Calculated properties

Crystal  Space group  System  Method  Remark  Principal ¹⁷O hyperfine value (smallest in size) [MHz]  Principal ¹⁷O hyperfine value (middle in size) [MHz]  Principal ¹⁷O hyperfine value (largest in size) [MHz]  Core-polarization part of the isotropic ¹⁷O hyperfine coupling [MHz]
corundum (Al₂O₃)  -  Si_Al–Oᵢ pair, charge 0, spin 1/2, about C1 symmetry, nucleus: O with 3 Al at 1.83 to 1.94 Å and 1 O at 1.89 Å, 1.89 Å from the atom with the most spin  HSE06  this charge is never the stable one  16.1  16.7  -226  68.4
monoclinic HfO₂  #14  Ca_Hf–W_Hf pair, charge -1, spin 1/2, about C1 symmetry, nucleus: O with 1 W at 1.94 Å and 2 Hf at 2.14 to 2.16 Å, 1.94 Å from the atom with the most spin  HSE06  -  6.56  -7.07  10.5  0.82
Hf1 O4 Si1  #141  Al_Si–F_O pair, charge -1, spin 1/2, about Cs symmetry, nucleus: O with 1 Si at 1.60 Å and 2 Hf at 2.14 to 2.18 Å, 2.14 Å from the atom with the most spin  HSE06  this charge is never the stable one  4.19  10.5  10.9  0.53
beta-Ga₂O₃  #12  Hf_Ga–Mg_Ga pair, charge +1, spin 1/2, on the Ga site with 6 O at a mean 2.00 Å and the Ga site with 6 O at a mean 2.00 Å, about C1 symmetry, nucleus: O with 3 Ga at 1.84 to 1.96 Å, 3.03 Å from the atom with the most spin  HSE06  -  -0.01  0.11  -12.7  3.34
Ga1 In1 O4 Zn1  #10  Sn_Ga–Zn_Ga pair, Ga and Zn ordered in rows, charge +1, spin 1/2, about C1 symmetry, nucleus: O with 1 Zn at 1.97 Å and 3 In at 2.17 to 2.19 Å, 2.87 Å from the atom with the most spin  HSE06  -  2.49  2.61  -20.4  6.44
Hf1 O4 Zr1  #7  Sr_Hf–W_Hf pair, polar orthorhombic phase, Hf and Zr in alternate (001) planes, charge -2, spin 1, about C1 symmetry, nucleus: O with 1 Zr at 1.97 Å, 1 W at 2.00 Å and 1 Sr at 2.26 Å, 2.0 Å from the atom with the most spin  HSE06  -  -0.28  5.27  -6.11  2.83
monoclinic ZrO₂  -  N_O–N_O pair, charge +2, spin 1, on the O site with 3 Zr at a mean 2.09 Å and the O site with 3 Zr at a mean 2.09 Å, about C1 symmetry, nucleus: O with 3 Zr at 2.04 to 2.14 Å, 3.29 Å from the atom with the most spin  HSE06  the ground state is unsure  -1.54  -1.65  -7.34  1.41
periclase (MgO)  -  B_Mg–B_Mg pair, charge +1, spin 1/2, about C2 symmetry, nucleus: O with 6 Mg at 2.08 to 2.20 Å, 2.79 Å from the atom with the most spin, mean of 2 alike  HSE06  this charge is never the stable one  -1.54  -1.55  -2.58  0.02
cubic Y2O3  Ia-3  Hf on Y's site, charge 0, spin 1/2, on the Y site with 6 O at a mean 2.28 Å, about C1 symmetry, nucleus: O with 4 Y at 2.22 to 2.29 Å, 2.24 Å from the atom with the most spin  HSE06  -  -11.6  -12.0  -22.5  2.22
alpha-quartz SiO₂  -  B_Si–Hf_Si pair, charge 0, spin 1/2, about C1 symmetry, nucleus: O with 1 B at 1.49 Å and 1 Si at 1.65 Å, 2.09 Å from the atom with the most spin  HSE06  -  32.0  32.4  -174  57.9
tetragonal rutile SnO₂  -  Hg_Sn center, charge +1, spin 1/2, about C2h symmetry, nucleus: O with 1 Hg at 2.05 Å and 2 Sn at 2.09 to 2.13 Å, 2.65 Å from the atom with the most spin, mean of 2 alike  HSE06  -  0.49  0.77  -23.4  6.46
sinoite (Si₂N₂O)  -  Al_Si–P_Si pair, charge +1, spin 1/2, about C1 symmetry, nucleus: O with 2 Si at 1.61 to 1.64 Å, 2.65 Å from the atom with the most spin  HSE06  -  -5.98  -6.02  -20.1  3.56